First-principles data

Q: What does DFT-LDA give for a (11-20)-oriented AgAl6 surface [#148] (film thickness 11.3 Å)?
A: The density of states within about 0.2 eV of the Fermi energy is 0.409 states/eV per atom.

Q: What does GGA-PBE give for a (010)-oriented Si2N2O surface [#36] (film thickness 8.3 Å)?
A: The theoretical electronic band gap is 2.96 eV.

Q: What does WC give for W4S7Te [#8]?
A: The harmonic mean of the directional hole effective masses is 0.738 m_0.

Task: estimate the GGA-PBE result for Si3C [#156].
Answer: a-axis length 3.421 Å and length of lattice vector c 17.66 Å

Task: estimate the GGA-PBE result for a (010)-oriented Pt2GeSi surface [#11] (film thickness 7.4 Å).
Answer: specific surface energy 1.21 J/m2

Task: estimate the GGA-PBE result for neutral sulfur on the phosphorus site (SP) in Au3PS3 [#161] (supercell size: 28 atoms, reference: pure elements) (remark: doubtful: it includes the strain energy of another functional's geometry).
Answer: E_f 1.44 eV

Q: What does GGA-PBEsol give for a (001)-oriented KSbS2 surface [#15] (film thickness 8.9 Å)?
A: The specific surface energy is 0.23 J/m2.

Q: What does revPBE give for the (10-10) surface of Nb2C [P-3m1] (21.7 Å film) (remark: doubtful: it includes the strain energy of another functional's geometry)?
A: The specific surface energy is 3.00 J/m2.

Task: estimate the r²SCAN result for the (100) surface of CuBiOTe [P4/nmm] (4.0 Å film) (remark: doubtful: the gap is so narrow that the bands may be crossed or inverted).
Answer: theoretical lowest direct band-gap energy E_dir 0.808 eV

Q: What does r²SCAN give for arsenic substituting for phosphorus (AsP) in BaZn2P2 [#139] (site fraction 1/10)?
A: The a-axis length is 4.013 Å, the length of lattice vector c is 13.32 Å, the average distance from the dopant site to its 4 nearest neighbors is 2.548 Å and the relative variation of the volume per atom is 0.831 %.

Q: What does r²SCAN give for tetragonal WSi2 [#139]?
A: The density of states within about 0.4 eV of the Fermi energy is 0.098 states/eV per atom.

Q: What does r²SCAN give for a neutral silicon vacancy (VSi) (next to 4 Si) in SnSi3 [#115] (supercell size: 32 atoms, chemical potential limit: Si-rich) (remark: doubtful: it includes the strain energy of another functional's geometry)?
A: The E_f is 3.93 eV.

Task: estimate the GGA-PBE result for the (11-20) surface of TaNbCN [R3m] (6.3 Å film).
Answer: mean nearest-neighbour (NN) spacing 2.093 Å, geometric slab thickness excluding atomic radii 4.784 Å and shortest interatomic distance 2.028 Å

Q: What does GGA-PBEsol give for a (100)-oriented Ti2SiGe3 surface [#5] (film thickness 6.5 Å)?
A: The density of states within about 0.2 eV of the Fermi energy is 0.681 states/eV per atom.

Q: What does PET-OMat-S (machine-learned potential) give for tin substituting for antimony (SnSb) (site 1 of 2) in Ge3Sb2Se6 [#8] (site fraction 1/6) (remark: doubtful: it includes the strain energy of another functional's geometry)?
A: The substitutional energy is -0.68 eV.

Q: What does optB88-vdW give for TaSeTe [#160]?
A: The density of states within about 0.2 eV of the Fermi energy is 0.828 states/eV per atom and the mean Fermi speed is 2.686 10⁵ m/s.

Q: What does optB88-vdW give for a nanosheet of WMoS4 [#8] (2-layer-thick film) (remark: doubtful)?
A: The E_vac − E_VBM is 5.59 eV.

Task: estimate the GGA-PBE result for a (0001)-oriented Fe2S3 surface [#167] (film thickness 9.3 Å) (remark: doubtful).
Answer: specific surface energy 1.14 J/m2

Q: What does GGA-PBEsol give for bromine substituting for sulfur (BrS) (site 1 of 3) in a sheet of Pt4SeS7 (site fraction 1/21) (remark: doubtful: the moment doesn't fit the electron count, so bands are partly filled on this k-mesh)?
A: The total magnetic moment per cell is 0.500 μB and the highest spin magnetic moment among all atomic sites is 0.046 μB.

Task: estimate the GGA-PBEsol result for a (11-20)-oriented Cd2ZnSeTe2 surface [#156] (film thickness 8.8 Å).
Answer: mean nearest-neighbour (NN) spacing 2.603 Å, geometric slab thickness excluding atomic radii 7.489 Å and shortest interatomic distance 2.584 Å

Q: What does rev-vdW-DF2 give for a neutral molybdenum vacancy (VMo) (site 2 of 2) in WMo3Te8 [#187] (supercell size: 36 atoms, reference: pure elements)?
A: The E_f is 3.44 eV.

Task: estimate the DFT-LDA result for Pb2Cd2Se3S [#139].
Answer: crystallographic density Dx 7.873 g/cm^3, mean nearest-neighbour (NN) spacing 2.848 Å, a-axis length 5.754 Å, length of lattice vector c 11.57 Å, average distance between S and its 6 nearest neighbours 2.851 Å and average distance between Se and its 6 nearest neighbours 2.893 Å

Q: What does r²SCAN give for Hg substituting for In in In2Al2As3P [Fmm2] (25% Hg)?
A: The a-axis length is 8.075 Å, the lattice parameter b is 8.218 Å, the length of lattice vector c is 11.94 Å, the average distance from the dopant site to its 4 nearest neighbors is 2.617 Å and the relative variation of the volume per atom is -0.243 %.

Task: estimate the BLYP result for a (001)-oriented TaSi2 surface [#139] (film thickness 12.3 Å).
Answer: work function φ 3.81 eV
Experimentally, TaSi2 (P6222) has a work function of 4.71 eV (298 K).

Q: What does HSE give for a neutral Ga vacancy (next to 4 As) in Ga2AlAs2Sb [Imm2] (30-atom cell) (remark: doubtful)?
A: The total magnetic moment per cell is 0.000 μB and the highest spin magnetic moment among all atomic sites is 0.000 μB.

Task: estimate the WC result for a sheet of Sn2SSe.
Answer: EA 3.35 eV

Task: estimate the GGA-PBE result for a (11-20)-oriented InGaAl2P4 surface [#156] (film thickness 5.9 Å) (remark: doubtful: it includes the strain energy of another functional's geometry).
Answer: specific surface energy 0.73 J/m2

Task: estimate the r2SCAN+SOC result for a (11-20)-oriented SrAlGe surface [#187] (film thickness 6.4 Å) (remark: doubtful).
Answer: density of states within about 0.2 eV of the Fermi energy 0.381 states/eV per atom

Task: estimate the PBE+D3(BJ) result for Sn3SSe5 [#146].
Answer: a-axis length 6.591 Å, length of lattice vector c 17.92 Å, crystallographic density Dx 5.787 g/cm^3, mean nearest-neighbour (NN) spacing 2.667 Å and average layer spacing d_avg 5.973 Å

Task: estimate the optB88-vdW result for alpha-LiGaO2 [#166].
Answer: theoretical electronic band gap 4.04 eV
When LiGaO2 (orthorhombic, Pna21) is measured, the band gap is 5.6 eV.

Task: estimate the r2SCAN+D3(BJ) result for a (11-20)-oriented CsSbF6 surface [#148] (film thickness 11.3 Å).
Answer: theoretical lowest direct band-gap energy E_dir 6.251 eV

Task: estimate the GGA-PBE result for a neutral Ba vacancy in Ba2MnMoO6 [I4/mmm] (30-atom cell, from the pure elements).
Answer: E_f 4.92 eV